Computed values

crystal & symmetry & case & method & remark & result \\
\hline
In2Al3P4Sb(010) & Cm, #8 & 8.2 Å film & hybrid DFT (HSE06) & - & calculated minimum direct band gap 2.034 eV \\
Mg7Sn & I4/mmm, #139 & - & HSEsol & - & N(E) within ~0.4 eV of EF 0.337 states/eV per atom \\
BiSbSTe2 & - & 2D sheet & DFT (PBEsol) & - & E_form -0.21 eV atom⁻¹ \\
D022 NbPd3 & - & Sc_Pd defect (site 1 of 2), 1 in 27 & r2SCAN+SOC & doubtful: it includes the strain energy of another functional's geometry & ΔE_sub 0.30 eV \\
GeO2 & C2/m & (110) surface, 11.3 Å film & hybrid DFT (HSE06) & - & E_vac − E_CBM 4.77 eV \\
Cu5Si & P-62m & neutral Cu vacancy (next to 10 Cu and 2 Si), 36-atom cell & DFT (LDA) & - & N(E) within ~0.4 eV of EF 0.329 states/eV per atom \\
P2S3 (diphosphorus trisulfide) & Pmn21, #31 & 2D sheet, 1 layer & HSE06+D3 & - & calculated VBM–CBM gap 3.60 eV \\
PdPb2 & - & film with its surfaces parallel to the (100) planes, about 14 Å thick, with In for the outermost Pb & r2SCAN+SOC & - & calculated VBM–CBM gap 0.00 eV \\
Ti2AlN & P63/mmc, #194 & F_N defect, 1 in 8 & r2SCAN+rVV10 & - & N(E) within ~0.4 eV of EF 0.443 states/eV per atom \\
Ta3Nb8 & C2/m, #12 & - & DFT (r2SCAN) & - & cell length a 13.58 Å; b 4.670 Å; cell length c 7.217 Å \\
Ta2NiS4 & P-3m1, #164 & - & r2SCAN-L & - & net spin moment 0.18 μB per atom \\
CsK3NiO4 & Cm, #8 & - & hybrid DFT (HSE06) & - & average nearest-neighbor distance around Cs (CN = 4) 2.867 Å; average nearest-neighbor distance around K (CN = 4) 2.745 Å \\